Computed values

Calculations on the product complex of the gas-phase protonolysis Ta(N(CH₃)₂)5 + HI → Ta(N(CH₃)₂)4I + HN(CH₃)₂ (singlet) with ωB97X-D3(BJ) yield a Ta-N internuclear distance for the bond broken in going from reactants to products of 2.45 angstrom, a Mayer bond order for the tantalum–nitrogen bond that undergoes cleavage in the reaction of 0.31, a H-I internuclear distance for the bond broken in going from reactants to products of 2.72 angstrom, a Mayer bond order for the hydrogen–iodine bond that undergoes cleavage in the reaction of 0.03, a distance between the Ta and I atoms that become bonded in the reaction of 2.89 angstrom and a Mayer bond order of the new Ta–I bond made by the reaction of 0.92.

Calculations on interstitial Ir in NiSi (Pnma) with optB86b-vdW on r²SCAN geometries (remark: not checked against measurements; it pushes an atom of Ni off its site) yield a heat of solution of Ir from bulk iridium of 0.31 eV.